Relaxed structures from a DFT study of Cu on In's site at the In core of the 30° Shockley partial in InP (F-43m)

They can include metastable forms and reference structures, such as a clean host or a free molecule. Learned potentials proposed many of the starting structures, and made any amorphous part.

The defect in the dipole's cell (CuIn287P288), relaxed in r2SCAN:
576
Lattice="22.3452 -20.4671 0.9988 21.172 20.4671 -0.9253 0 0 16.707" pbc="T T T"
P 13.006 9.788 -0.403
P 27.518 9.769 -0.252
In 15.435 10.631 -0.275
In 29.922 10.615 -0.323
P 15.463 13.196 -0.252
In 17.972 3.837 -0.15
P 17.896 6.39 -0.224
P 25.153 6.373 -0.185
In 20.318 7.227 -0.186
In 27.568 7.211 -0.231
P 20.286 9.783 -0.207
In 22.703 10.625 -0.201
P 22.699 13.184 -0.166
In 17.889 14.043 -0.175
In 25.108 14.031 -0.2
P 22.825 2.971 -0.096
In 25.238 3.818 -0.109
P 17.956 16.604 -0.081
P 25.128 16.588 -0.119
In 20.384 17.47 -0.061
In 15.86 0.441 0.038
In 22.955 0.419 0.042
P 13.522 -0.482 0.141
In 20.707 -2.981 0.177
In 28.006 -2.98 0.248
In 13.548 -3.039 0.295
P 30.526 -7.23 0.396
P 32.964 -3.747 0.375
In 11.176 -6.575 0.485
In 32.944 -6.332 0.488
P 11.226 -4.056 0.494
P 8.74 -7.302 0.623
In 6.347 -3.012 0.736
In 35.408 -2.981 0.814
P 6.39 -0.446 0.87
In 4.056 0.467 0.989
P 42.942 -0.437 1.099
P 35.688 -0.428 1.194
In 40.548 0.436 1.168
P 4.404 3.002 1.241
In 6.857 3.83 1.304
P 6.92 6.387 1.421
In 35.876 3.912 1.486
P 9.974 -0.64 1.63
In 33.543 0.811 1.572
P 35.965 6.456 1.56
In 9.359 7.202 1.619
P 11.893 2.92 1.719
P 31.14 9.791 1.744
In 11.794 10.666 1.667
In 14.304 3.825 1.848
P 14.245 6.383 1.767
P 28.781 6.382 1.841
In 31.201 7.225 1.799
P 16.654 9.788 1.824
In 26.32 10.619 1.844
P 33.463 3.253 1.884
P 21.529 6.378 1.909
In 16.671 7.229 1.855
In 23.946 7.219 1.902
P 23.907 9.777 1.885
In 19.077 10.631 1.881
P 19.092 13.191 1.914
P 26.306 13.178 1.874
In 21.509 14.042 1.932
P 19.187 2.977 1.959
P 26.456 2.978 1.979
In 21.603 3.823 1.978
In 28.878 3.821 1.973
P 21.564 16.601 2.021
In 23.977 17.466 1.996
P 24.196 -0.437 2.128
P 31.41 -0.4 2.101
In 12.243 0.408 2.144
In 19.351 0.428 2.14
In 26.596 0.432 2.113
In 21.933 -16.614 2.243
P 16.95 -0.427 2.188
P 19.524 -17.475 2.289
P 22.005 -14.057 2.331
In 24.42 -13.207 2.339
In 21.997 -6.388 2.342
P 21.937 -3.833 2.268
In 17.102 -2.981 2.301
In 24.35 -2.987 2.281
In 17.19 -13.188 2.391
P 17.202 -10.633 2.424
P 24.448 -10.646 2.372
In 19.607 -9.79 2.374
In 26.868 -9.8 2.419
P 19.586 -7.234 2.359
P 26.866 -7.238 2.39
In 14.75 -6.409 2.449
P 14.709 -3.849 2.409
P 29.258 -3.818 2.368
In 31.682 -2.942 2.419
In 29.288 -6.383 2.466
In 9.962 -3.107 2.476
P 31.726 -10.688 2.565
In 12.369 -9.829 2.574
P 12.357 -7.274 2.609
P 34.159 -7.222 2.605
In 7.537 -6.446 2.716
In 36.592 -6.399 2.824
P 7.559 -3.891 2.773
In 7.822 0.426 2.801
P 36.638 -3.83 2.91
In 39.085 -2.997 3.005
P 2.968 -0.44 3.096
P 39.285 -0.438 3.222
In 0.581 0.438 3.153
In 36.921 0.5 3.307
P 8.134 2.927 3.376
P 37.078 3.035 3.558
In 10.593 3.722 3.747
P 10.584 6.308 3.73
In 34.679 7.224 3.661
Cu 32.341 3.935 3.792
P 32.369 6.221 3.79
In 13.002 7.211 3.837
P 13.005 9.786 3.776
In 29.939 10.643 3.832
In 27.574 7.225 3.927
P 27.531 9.787 3.921
In 15.43 10.639 3.902
P 15.452 13.206 3.923
P 15.529 2.971 3.973
P 30.225 3.094 3.988
In 17.957 3.818 4.033
In 25.228 3.821 4.05
P 17.89 6.376 3.955
P 25.159 6.378 3.987
In 20.313 7.221 3.992
P 20.288 9.781 3.97
In 22.706 10.629 3.976
P 22.716 13.191 4.01
In 17.88 14.045 4
In 25.128 14.046 3.976
In 30.149 0.582 4.142
P 22.821 2.972 4.073
P 17.936 16.606 4.092
P 25.19 16.611 4.056
In 20.361 17.465 4.114
P 20.586 -0.437 4.214
P 27.806 -0.432 4.218
In 15.663 0.425 4.239
In 22.98 0.422 4.2
P 23.127 -17.473 4.329
In 25.548 -16.613 4.337
In 18.315 -16.606 4.384
P 25.626 -14.056 4.432
In 20.794 -13.201 4.425
P 23.214 -7.236 4.438
In 18.373 -6.398 4.449
P 18.319 -3.842 4.382
P 25.583 -3.834 4.386
In 20.721 -2.989 4.35
In 28.004 -2.975 4.431
P 13.223 -0.436 4.369
P 18.387 -14.049 4.467
In 28.051 -13.212 4.501
P 20.815 -10.641 4.461
P 28.088 -10.649 4.519
In 15.984 -9.814 4.523
In 23.228 -9.794 4.457
P 15.972 -7.257 4.517
In 25.633 -6.392 4.467
In 13.476 -2.989 4.475
P 13.593 -10.684 4.619
In 30.514 -9.803 4.633
P 30.525 -7.229 4.576
P 32.967 -3.754 4.568
In 11.114 -6.365 4.67
In 32.945 -6.34 4.67
P 11.058 -3.77 4.687
P 8.735 -7.266 4.795
In 6.435 -3.005 4.904
In 35.409 -2.968 4.999
P 6.734 -0.443 4.995
In 4.289 0.425 5.132
P 42.856 -0.44 5.273
In 40.468 0.442 5.337
P 35.658 -0.412 5.364
P 4.443 2.98 5.407
In 6.882 3.814 5.461
P 6.932 6.377 5.584
P 33.437 3.254 5.697
In 35.873 3.914 5.674
P 35.962 6.458 5.728
In 9.363 7.203 5.788
In 31.197 7.227 5.801
In 11.795 10.667 5.845
In 33.525 0.81 5.909
P 11.842 2.886 5.927
P 14.232 6.36 5.948
P 31.138 9.792 5.896
In 14.276 3.794 6.037
In 28.849 3.825 5.986
P 28.78 6.388 6.005
In 16.66 7.217 6.029
P 16.649 9.781 5.996
In 26.319 10.613 6.015
P 19.195 2.976 6.133
P 26.438 2.977 6.14
P 21.532 6.376 6.084
In 23.948 7.216 6.073
P 23.907 9.774 6.061
In 19.073 10.627 6.054
P 19.092 13.189 6.083
P 26.301 13.171 6.056
In 21.51 14.043 6.101
In 21.609 3.821 6.153
P 21.569 16.603 6.182
In 23.982 17.475 6.151
P 16.972 -0.436 6.285
P 24.163 -0.443 6.308
P 31.378 -0.418 6.253
In 19.367 0.426 6.276
In 26.553 0.429 6.272
In 21.916 -16.612 6.42
P 19.503 -17.474 6.461
P 21.996 -14.056 6.508
In 24.41 -13.2 6.517
P 24.443 -10.642 6.548
P 19.582 -7.235 6.542
In 21.993 -6.392 6.522
P 14.71 -3.859 6.534
P 21.93 -3.837 6.452
P 29.253 -3.822 6.549
In 17.102 -2.99 6.456
In 24.343 -2.991 6.457
In 17.188 -13.187 6.568
P 17.2 -10.633 6.608
In 19.605 -9.791 6.554
In 26.865 -9.8 6.599
P 26.863 -7.239 6.567
In 14.755 -6.417 6.602
In 29.285 -6.386 6.647
In 31.679 -2.953 6.615
In 12.105 0.4 6.565
P 31.728 -10.689 6.739
In 12.368 -9.836 6.69
P 12.359 -7.282 6.695
P 34.159 -7.223 6.786
In 7.532 -6.461 6.903
In 9.927 -3.106 6.916
In 36.588 -6.388 7.004
P 7.529 -3.91 6.995
P 36.63 -3.82 7.098
In 39.079 -2.994 7.186
P 2.991 -0.427 7.181
In 7.681 0.443 7.228
In 0.593 0.437 7.261
P 39.26 -0.436 7.414
In 36.877 0.471 7.525
P 8.09 2.963 7.578
P 9.932 -0.631 7.742
P 37.07 3.016 7.731
In 34.751 7.284 7.831
In 10.561 3.742 7.943
In 32.366 3.925 7.912
P 10.575 6.322 7.909
P 32.343 6.473 7.95
In 12.998 7.214 8.014
P 13.006 9.788 7.953
In 29.923 10.613 7.992
P 15.559 2.975 8.147
P 29.996 3.014 8.134
P 17.898 6.389 8.129
In 27.568 7.211 8.091
P 20.286 9.783 8.146
P 27.519 9.769 8.098
In 15.433 10.637 8.074
P 15.461 13.203 8.091
In 17.973 3.836 8.204
In 25.234 3.817 8.225
P 25.154 6.372 8.164
In 20.32 7.226 8.166
In 22.704 10.625 8.151
P 22.699 13.183 8.186
In 17.889 14.045 8.172
In 25.108 14.03 8.152
P 25.128 16.588 8.233
In 30.115 0.479 8.293
P 22.822 2.969 8.254
P 17.957 16.605 8.258
In 20.383 17.472 8.285
P 20.545 -0.43 8.399
P 27.749 -0.443 8.371
In 15.862 0.441 8.392
In 22.953 0.417 8.386
P 23.132 -17.475 8.491
In 25.556 -16.616 8.494
In 20.705 -2.983 8.527
P 13.524 -0.482 8.495
In 18.306 -16.612 8.561
P 18.384 -14.056 8.643
P 25.628 -14.059 8.597
In 20.791 -13.206 8.604
P 20.814 -10.647 8.637
In 23.226 -9.8 8.636
P 23.212 -7.243 8.615
In 18.362 -6.389 8.628
In 25.628 -6.399 8.644
P 18.298 -3.831 8.561
P 25.571 -3.843 8.561
In 13.549 -3.039 8.647
In 27.987 -2.984 8.607
In 28.057 -13.226 8.668
P 28.089 -10.66 8.693
In 15.979 -9.794 8.7
P 15.955 -7.236 8.699
P 13.571 -10.624 8.795
In 30.514 -9.809 8.809
P 30.525 -7.235 8.753
In 11.176 -6.575 8.834
In 32.945 -6.337 8.85
P 11.226 -4.056 8.847
P 32.975 -3.755 8.751
P 8.741 -7.304 8.967
In 6.347 -3.012 9.089
In 35.414 -2.922 9.192
P 6.39 -0.447 9.222
In 4.055 0.466 9.338
P 42.93 -0.434 9.431
In 40.532 0.433 9.486
P 35.59 -0.382 9.575
P 4.404 3.001 9.594
In 6.857 3.83 9.657
P 6.92 6.387 9.775
In 35.909 3.891 9.857
P 35.964 6.44 9.903
P 9.974 -0.64 9.985
P 33.503 3.138 10.028
In 9.358 7.201 9.973
In 11.794 10.666 10.023
P 11.893 2.92 10.073
P 14.246 6.382 10.121
In 31.151 7.284 10.052
P 31.131 9.831 10.084
In 14.305 3.824 10.201
P 28.765 6.387 10.189
In 16.671 7.229 10.206
P 16.653 9.789 10.173
P 23.908 9.777 10.238
In 19.076 10.632 10.232
In 26.32 10.619 10.192
P 26.306 13.178 10.227
P 19.191 2.977 10.314
P 26.435 2.971 10.328
In 21.608 3.821 10.332
In 28.836 3.83 10.254
P 21.531 6.377 10.263
In 23.948 7.219 10.252
P 19.09 13.192 10.264
In 21.508 14.043 10.283
In 23.976 17.466 10.347
P 31.255 -0.452 10.375
P 21.562 16.603 10.37
P 16.954 -0.425 10.542
P 24.173 -0.442 10.482
In 12.244 0.407 10.498
In 19.358 0.428 10.495
In 26.568 0.421 10.46
P 19.513 -17.479 10.629
In 21.924 -16.619 10.591
P 21.928 -3.838 10.622
In 24.34 -2.993 10.633
P 22 -14.062 10.682
In 17.192 -13.192 10.743
In 24.416 -13.213 10.692
P 24.441 -10.654 10.725
In 19.605 -9.794 10.727
P 26.853 -7.252 10.743
P 19.582 -7.238 10.712
In 21.992 -6.393 10.695
P 29.228 -3.844 10.723
In 17.104 -2.98 10.655
In 33.495 0.68 10.682
P 17.199 -10.637 10.776
In 26.862 -9.811 10.773
In 14.752 -6.405 10.8
In 29.273 -6.401 10.821
P 14.71 -3.847 10.762
In 9.962 -3.108 10.829
In 31.642 -2.952 10.767
P 31.726 -10.689 10.919
In 12.375 -9.822 10.916
P 12.357 -7.269 10.961
P 34.162 -7.224 10.963
In 7.538 -6.45 11.063
P 7.559 -3.894 11.126
In 36.596 -6.399 11.172
In 7.82 0.425 11.154
P 36.656 -3.838 11.256
In 39.103 -3.005 11.356
P 2.964 -0.44 11.443
In 0.575 0.437 11.492
P 39.355 -0.456 11.564
In 36.968 0.391 11.65
P 8.133 2.926 11.73
P 37.091 2.966 11.905
In 34.773 7.269 12.013
In 10.591 3.721 12.1
P 10.584 6.306 12.084
P 13.006 9.784 12.13
In 32.385 3.99 12.171
P 32.345 6.516 12.152
In 13.001 7.209 12.191
In 29.93 10.65 12.188
P 15.53 2.971 12.327
P 30.041 2.973 12.339
P 17.891 6.377 12.308
P 25.158 6.378 12.343
In 20.314 7.222 12.345
In 27.566 7.231 12.283
P 20.288 9.782 12.323
P 27.527 9.788 12.276
In 15.432 10.634 12.253
In 22.706 10.63 12.329
P 15.456 13.198 12.271
In 25.127 14.047 12.329
P 22.826 2.972 12.432
In 17.959 3.819 12.386
In 25.232 3.822 12.412
P 22.714 13.193 12.362
In 17.882 14.039 12.355
P 17.944 16.598 12.448
P 25.187 16.611 12.409
In 30.132 0.402 12.514
In 20.365 17.463 12.468
P 27.745 -0.45 12.58
P 20.591 -0.435 12.574
In 15.665 0.425 12.593
In 22.987 0.422 12.567
P 23.123 -17.474 12.677
In 18.31 -16.622 12.732
In 25.545 -16.614 12.688
P 18.321 -3.839 12.737
P 25.564 -3.847 12.74
In 20.722 -2.987 12.706
P 13.225 -0.436 12.723
P 18.386 -14.061 12.818
P 25.626 -14.057 12.784
In 20.793 -13.208 12.777
P 20.811 -10.648 12.814
In 23.224 -9.801 12.81
P 23.207 -7.243 12.792
In 18.377 -6.394 12.804
In 25.625 -6.403 12.821
In 13.476 -2.988 12.829
In 27.98 -2.993 12.785
In 28.05 -13.212 12.854
P 28.089 -10.65 12.872
In 15.999 -9.799 12.877
P 15.976 -7.246 12.872
P 30.531 -7.227 12.927
P 32.987 -3.731 12.906
P 13.601 -10.654 12.973
In 30.517 -9.801 12.987
In 11.114 -6.363 13.023
In 32.949 -6.317 13.019
P 11.058 -3.769 13.04
P 8.734 -7.261 13.149
In 6.434 -3.008 13.257
P 6.728 -0.444 13.348
In 35.454 -2.97 13.354
In 4.282 0.424 13.484
In 33.599 0.675 13.492
P 42.883 -0.444 13.627
In 40.501 0.437 13.69
P 35.844 -0.468 13.79
P 4.44 2.98 13.76
In 6.88 3.813 13.814
P 6.931 6.377 13.938
In 35.95 3.903 14.017
P 35.977 6.449 14.09
In 9.362 7.202 14.141
P 33.566 3.114 14.244
In 11.793 10.67 14.196
P 11.842 2.885 14.28
P 14.231 6.359 14.302
In 31.15 7.287 14.272
P 31.131 9.833 14.27
In 14.275 3.794 14.389
In 28.839 3.83 14.422
P 21.532 6.377 14.438
P 28.764 6.388 14.368
In 16.66 7.217 14.383
In 23.948 7.218 14.432
P 16.649 9.78 14.35
P 23.906 9.775 14.415
In 19.073 10.627 14.409
In 26.317 10.615 14.375
P 19.092 13.188 14.441
P 26.299 13.171 14.41
P 19.197 2.978 14.488
P 26.437 2.973 14.508
In 21.611 3.822 14.51
In 21.509 14.043 14.456
P 21.568 16.603 14.54
In 23.981 17.476 14.507
P 16.973 -0.435 14.64
P 31.494 -0.368 14.597
In 19.369 0.428 14.633
P 24.176 -0.44 14.68
In 26.571 0.423 14.664
P 19.507 -17.475 14.813
In 21.918 -16.613 14.772
P 21.931 -3.835 14.809
In 17.103 -2.988 14.812
In 24.343 -2.991 14.816
P 21.999 -14.056 14.861
In 17.205 -13.186 14.922
In 24.412 -13.199 14.87
P 24.445 -10.641 14.901
In 19.61 -9.79 14.909
P 19.584 -7.234 14.897
P 26.866 -7.237 14.919
In 21.995 -6.391 14.878
P 14.711 -3.856 14.889
P 29.261 -3.817 14.892
In 31.677 -2.9 14.927
In 12.104 0.4 14.918
P 17.203 -10.632 14.963
In 26.867 -9.798 14.952
In 14.757 -6.413 14.959
In 29.289 -6.38 14.993
P 31.727 -10.689 15.093
In 12.375 -9.827 15.056
P 12.359 -7.276 15.05
P 34.16 -7.22 15.134
In 7.532 -6.463 15.263
P 7.528 -3.912 15.35
In 9.926 -3.106 15.27
In 36.596 -6.412 15.36
P 36.654 -3.852 15.452
In 39.094 -2.999 15.544
P 2.992 -0.427 15.54
In 0.595 0.438 15.626
In 7.678 0.442 15.58
P 39.345 -0.449 15.788
In 36.98 0.472 15.87
P 8.089 2.963 15.931
P 9.93 -0.631 16.094
P 37.098 3.015 16.102
In 34.76 7.286 16.196
In 10.56 3.741 16.296
P 10.575 6.321 16.262
P 32.357 6.463 16.338
In 32.403 3.913 16.383
In 12.997 7.214 16.367
P 15.557 2.976 16.5
P 30.024 3.015 16.529
In 30.207 0.477 16.646
P 27.825 -0.433 16.748
P 23.131 -17.474 16.847
In 25.556 -16.616 16.848
P 20.548 -0.428 16.756
In 18.327 -16.609 16.923
P 18.299 -3.829 16.916
P 25.586 -3.834 16.916
P 18.393 -14.052 17.001
P 25.629 -14.058 16.951
In 20.799 -13.201 16.958
In 28.058 -13.224 17.021
P 28.09 -10.657 17.047
P 20.82 -10.643 16.992
In 23.232 -9.795 16.99
P 23.219 -7.237 16.969
In 18.364 -6.387 16.983
In 25.637 -6.391 16.996
In 15.982 -9.793 17.056
P 15.957 -7.235 17.053
P 13.574 -10.623 17.153
In 30.515 -9.806 17.162
